Simulation summary

Crystal	Symmetry	Method	Middle principal plasma frequency normalised by the highest	Flat-surface solar absorptance [%]	Visible light transmittance of a film 10 nm thick [%]	Plasmonic quality factor −ε_1/ε_2 at 633 nm	Reflectance R at λ = 633 nm [%]	Difference in reflectivity between polarization directions at a wavelength of 633 nm [points]
Fe7Ga	I4/mmm	r2SCAN+rVV10	1	37	27	0.17	53	2
InNi3Se2Sn	#166	r2SCAN+rVV10	1	49	31	0.00	50	14